First-principles data

Compound & Symmetry & System & Method & Remark & Result \\
\hline
zinc-blende SiGe & - & Y-for-Si substitution, chemically ordered alloy, total spin moment of 1 μ_B in the 0 charge state and 0 μ_B in the -1 charge state & r2SCAN & other motions may carry the capture; such barriers missed their lab check, and real ones can be far lower & electron capture barrier from Marcus theory (initial charge state 0) 0.22 eV \\
perovskite-type SrTiO3/BaZrO3 superlattice with (110) interfaces & - & layer thicknesses of 2 and 2 cation planes, no external stress, P2 phase, pseudocubic a ≤ b & LDA & not checked against measurements; omits the quantum motion that keeps real SrTiO3 non-polar & average polar shift of Ti in the a direction 0.000 angstrom; polar displacement parallel to b averaged over titanium sites 0.000 angstrom; mean polar off-centring of titanium along the c axis 0.175 angstrom \\
isolated Ru(ads) on biaxially strained W(110) (ε = −3%, compressive) & - & - & r²SCAN+rVV10 & not checked against measurements & hopping barrier along the easiest diffusion direction 0.913 eV \\
a-Al2O3 (7.2 OH/nm²) & - & reaction C5H7O2* + H2 → Hacac + H* at a full inhibitor layer of acetylacetone (enol) (bound by Hacac + OH* → C5H7O2* + H2O; 3.6 per nm²), 1.11 nm² slab cell, gas phase at 10 Pa & transition-state theory on r²SCAN+rVV10 & this method missed its lab check on layers' densities and losses; one patch of a glass that a learned potential made; the slab has a lower form & Arrhenius activation energy referenced to the adsorbed state at 250 °C 1.83 eV; log10 of the pre-exponential factor for the reaction from the adsorbed state in s⁻¹ at 250 °C 11.2; log10(k/s⁻¹) from the adsorbed state at 250 °C -6.4; log10 of the rate constant of the reverse reaction in s⁻¹ at 250 °C 12.5; decadic logarithm of the reaction probability per incident molecule at 250 °C -19.6 \\
Si(111) surface whose outermost atoms are each bonded to one terminal H & - & ordered monolayer of the alkyne C20H38 (Si-H* + R-C≡CH → Si-CH=CHR*, R = octadecyl), surface density 3.91 molecules per nm², 2 in each cell & optB88-vdW on rev-vdW-DF2 geometries & not checked against measurements & monolayer formation energy per molecule from the uncoated substrate and the vapor (negative values favorable) -4.13 eV \\
[Co(HO2)(O2)(H2O)4] dissolved in water & - & octahedral, quintet, ligand bound by 2 O, protonated at O; ligand, in any protonation state: peroxide & ωB97M-V/SMD//B3LYP-D4 with no outer waters & a ligand is largely a radical, so the oxidation state is only formal & E_HOMO -8.608 eV; LUMO energy (may be a diffuse state) 0.222 eV; Gibbs energy of solvation in a continuum solvent -225.1 kJ mol⁻¹; dipole moment 16.86 D \\
amorphous Ga-Zn oxide (Ga:Zn = 1:5) & - & O atom (of a hydroxyl; neighbours Ga at 1.89 Å (which has 4 O), Zn at 1.96 Å (4 O); H at 0.988 Å; 0.99 Å from the defect) at interstitial H (charge +1; as a hydroxyl; nearest metals Ga at 2.3 Å, Zn at 2.6 Å, Ga at 2.7 Å, Zn at 2.9 Å and Zn at 3.1 Å) & r²SCAN ΔSCF & a learned potential made the glass; without the cell's charged background, about 0.2 eV higher per unit of positive charge & O 1s BE shift vs. mean O BE of the defect-free film 1.07 eV \\
amorphous SiO2 with 4.1 OH per nm² & - & reaction O-H* + Mo(C6H6)2 → O-Mo(C6H6)(C6H6·H)* at a full inhibitor layer of acetic acid (bound by AcOH + OH* → C2H3O2* + H2O; 3.4 per nm²), less one molecule per cell,, 1.45 nm² cell & r²SCAN+rVV10 & an unconfirmed saddle; one patch of a glass that a learned potential made; the slab has a lower form & interatomic distance between the reacting hydrogen and carbon atoms at the transition state 1.44 angstrom; interatomic distance between the reacting molybdenum and oxygen atoms at the transition state 2.30 angstrom; interatomic distance between the reacting oxygen and hydrogen atoms at the transition state 1.17 angstrom; interatomic distance between the reacting molybdenum and carbon atoms at the transition state 3.14 angstrom \\
adsorbed CH3CC on the Si-terminated (011) facet of PtSi (axes chosen so that b < a < c) & - & - & rev-vdW-DF2 & - & net QTAIM charge on the adsorbate -0.74 e; change in work function due to adsorption of one adsorbate per 1.58 nm² -0.51 eV; highest harmonic vibrational frequency of the adsorbate 2999 cm⁻¹ \\
gas-phase dissociation InCpMe2⁻ (rearranged) → InCpMe + CH3⁻ & - & - & ωB97M-V//ωB97X-D3(BJ) & not checked against measurements & ΔE of dissociation at 0 K 3.03 eV \\
In2O3 (amorphous) & - & O atom (bonded to 3 In; to 4 In without the defect; 1.56 Å from the defect) at interstitial H (charge -1; as a hydroxyl; nearest metals In at 2.4 Å, In at 2.5 Å, In at 2.6 Å, In at 2.8 Å and In at 3.1 Å) & r2SCAN & such values missed their lab check; a learned potential made the glass; the structure isn't a minimum in HSE06; metals trap two of the electrons, and in HSE06 such forms are almost never as stable as charge +1; includes a lasting rearrangement of the glass & ¹⁷O NMR quadrupolar coupling parameter C_Q 2.94 MHz; EFG asymmetry parameter η 0.52 \\
cubic indium arsenide & F-43m & Er-for-In substitution, defect conc. 1E20/cm³, charge 0 & HSE06 (partly with r²SCAN force constants) + T-matrix and Boltzmann transport & the same calculation in r2SCAN missed its lab check & κ_L (300 K, defect mass perturbation only) 22.9 W m-1 K-1; LTC at 300 K with the defect modelled solely by changes in interatomic force constants 15.9 W m-1 K-1 \\
amorphous In-Zn-O with In:Zn = 1:3 & - & O atom (of a hydroxyl; neighbours Zn at 2.04 Å (which has 5 O), Zn at 2.10 Å (4 O), In at 2.32 Å (6 O); H at 0.970 Å; 0.97 Å from the defect) at interstitial H (charge +1; as a hydroxyl; nearest metals Zn at 2.4 Å, Zn at 2.4 Å, Zn at 2.4 Å, In at 2.5 Å and In at 2.7 Å), convolved with a 1 eV broadening function, energies calibrated on the observed peak of ZnO & LAK with a full core hole on r²SCAN geometries & not checked against measurements; a learned potential made the glass & absorption cross-section at the only O K-edge peak 1.39 Mb \\
Mo(C2H4)Br3 adsorbed on Mo(110) & - & - & rev-vdW-DF2 & some starts fell apart, so it may be short-lived & shortest bond from adsorbate Mo to surface Mo 2.41 angstrom; smallest bond length between Br of the adsorbate and Mo of the surface 2.67 angstrom; smallest bond length between C of the adsorbate and Mo of the surface 2.28 angstrom; smallest bond length between H of the adsorbate and Mo of the surface 2.11 angstrom; length of the longest Mo-Br bond within the adsorbed species 2.98 angstrom; adsorbate Mo–C bond length 2.32 angstrom \\
WC-type WC (11-24) twin boundary & - & - & RPBE & not checked against measurements; a lower structure may exist & W_sep (work of separation) 4.39 J m⁻² \\
In-doped β-Ga2O3 (C2/m, 1.67% of Ga sites substituted, 6.3×10²⁰ cm⁻³) & - & periodic neutral impurity centers, 6 O in the first coordination shell, pristine r2SCAN lattice vectors, non-SOC calculation & r2SCAN & the same calculation in HSE06 missed its lab check & calculated ΔE_g on doping (host-like band edges) 0.012 eV \\
beta-silicon nitride & - & Si-site vacancy, spin magnetic moments of 0 and 1 μB in charge states -2 and -3, respectively & r2SCAN & this method missed its lab check & trap level E_t − E_v (2-/3-) 2.10 eV; trap depth E_c − E_t (2-/3-) 2.88 eV \\
O_i at the Σ5 (310)[001] STGB in NiAl (CsCl type) & - & 1.29 at/nm² of solute & PBEsol & not checked against measurements & segregation energy relative to the equivalent site in bulk NiAl (negative if bound), most stable site -1.88 eV \\
the gas-phase reaction Bi(iPr)Cl2 → BiCl2 + iPr & - & - & r²SCAN-D4//PBE0-D3(BJ) & not checked against measurements & bond dissociation enthalpy at 298 K 169.2 kJ mol⁻¹ \\
gaseous Ge(O)H2⁻ & - & doublet, anion of: dihydridooxogermanium & ωB97X-D3(BJ) & - & harmonic vibrational wavenumber (mode 1 of 6, in increasing order) 622 cm⁻¹; harmonic vibrational wavenumber (mode 2 of 6, in increasing order) 624 cm⁻¹; harmonic vibrational wavenumber (mode 3 of 6, in increasing order) 839 cm⁻¹; harmonic vibrational wavenumber (mode 4 of 6, in increasing order) 867 cm⁻¹; harmonic vibrational wavenumber (mode 5 of 6, in increasing order) 1812 cm⁻¹; harmonic vibrational wavenumber (mode 6 of 6, in increasing order) 1818 cm⁻¹ \\
bare Ru(0001) & - & full inhibitor layer of 1,2-ethanedithiol (bound by ethanedithiol → C2H5S2* + ½ H2), 1.57 nm² cell, 3.2 molecules per nm² & r²SCAN+rVV10 & - & surface work function 2.40 eV \\
ZrO2:Ba (Pca2₁, 6.25% cation-site substitution, 3.12% of O sites vacant for charge balance) & - & unstressed, disorder represented by a single Zr30Ba2O62 quasirandom cell & PBEsol & - & average low-frequency dielectric constant at constant strain 27.4; ε_aa(0) at fixed strain, a being the long axis 24.3; static relative permittivity ε_r along the b axis at constant strain 27.7; ε_c at fixed strain (static, polar axis) 30.3 \\
dissociative electron ionisation of an isolated RuO4 molecule giving neutral RuO3, O⁺ and 2 outgoing electrons & - & - & PBE0-D3(BJ)//ωB97X-D3(BJ) & not checked against measurements & thermochemical threshold at 0 K 17.60 eV \\
an isolated pair of neutral Mn and Zr atoms & - & lowest electronic state found, classical scattering by the repulsive part of the potential, by centre-of-mass energy & scalar-relativistic r²SCAN & not checked against measurements & momentum-transfer cross section at 100 eV 3.53 Å²; momentum-transfer cross section at 300 eV 2.32 Å²; momentum-transfer cross section at 1000 eV 1.34 Å²; momentum-transfer cross section at 3000 eV 0.686 Å² \\
sinoite (disilicon dinitride oxide) & - & B-for-Si substitution, charge 0, spin 1/2, about C1 symmetry, nucleus: O with 2 Si at 1.62 to 1.64 Å, 2.77 Å from the atom with the most spin & DD-PBE0 on HSE06 geometries & - & isotropic part of the ¹⁷O hyperfine tensor -4.19 MHz; axial component of the ¹⁷O hyperfine tensor, (A∥ − A_iso)/2 -3.95 MHz; nuclear quadrupole coupling constant of ¹⁷O -5.61 MHz; spin density integrated over the atom's Voronoi cell 0.020 electrons \\
InGaZnO4 (amorphous) & - & O atom (bonded to 2 In, 1 Ga and 1 Zn at 1.86 to 2.20 Å), undefected host, quenched structure no. 7 & r2SCAN & such values missed their lab check; a learned potential made the glass & ¹⁷O NMR quadrupolar coupling parameter C_Q -2.95 MHz; EFG asymmetry parameter η 0.70 \\
an adatom of Au on free-standing monolayer 1T-PtSe2 & - & - & r²SCAN+rVV10 & depends on the cell's size; such values missed their lab check & trap level E_t − E_v (0/1-) 1.29 eV; trap depth E_c − E_t (0/1-) 0.28 eV; vacuum-aligned ε(0/-1) -4.66 eV \\
Si nitride Si-N bond cleavage by HF + H3O⁺ (Si(OH)3-NHSi(OH)3 cluster, water as solvent) & - & 3 additional explicit water molecules, 1 M preassociated etchant, associative pathway & PBE0-D3(BJ)/SMD//B3LYP-D4 & this method missed its lab check & Gibbs energy change ΔG for forming the prereaction complex from the separated reactants at 25 °C 16.2 kJ mol⁻¹; ΔG of the adduct intermediate with respect to the separate reactants at 25 °C -27.4 kJ mol⁻¹; free energy of the second transition state (Si–N bond breaking) relative to the isolated reactants at 25 °C -3.3 kJ mol⁻¹; Gibbs free energy of the product complex relative to the separated reactants at 25 °C -73.8 kJ mol⁻¹ \\
SiPh(OMe)3 adsorbed on bare Co(0001) & - & coverage 0.68 per nm², intact & vdW-DF2 & the same calculation in r2SCAN+rVV10 missed its lab check & E_ads (negative for stable adsorption) -0.88 eV \\
amorphous In-Zn-O with In:Zn = 1:1 & - & In atom (bonded to 6 O at 2.13 to 2.26 Å), undefected host, quenched structure no. 2 & r2SCAN & such values missed their lab check, which had only other elements; a learned potential made the glass & QCC C_Q for In-115 -150 MHz; EFG asymmetry parameter η 0.33 \\
a-HfO2 (6.7 OH/nm²) & - & methoxo(methyl)bis(methylcyclopentadienyl)hafnium adsorbed on a full inhibitor layer of aniline (bound by aniline + OH* → C6H6N* + H2O; 4.2 per nm²), 1.19 nm² slab cell, gas phase at 10 Pa & transition-state theory on optB88-vdW//r²SCAN+rVV10 & not checked against measurements; one patch of a glass that a learned potential made; with estimated vibrations & log10 θ_eq of the intact molecule at 250 °C, neglecting reactions -6.0 \\
HF2⁻-mediated Si–Si scission of SiH(GeH3)(SiH3)-SiH3 (a cluster representing SiGe) in aqueous medium & - & 1 M etchant, 3 more waters treated explicitly, associative channel & ωB97M-V/C-PCM//B3LYP-D4 & this method missed its lab check & largest free energy barrier at 25 °C measured from the reactants or any preceding minimum 126.0 kJ mol⁻¹; log10 of the reaction rate per bond in 1/s from the Eyring equation at 25 °C with 1 M etchant -9.3 \\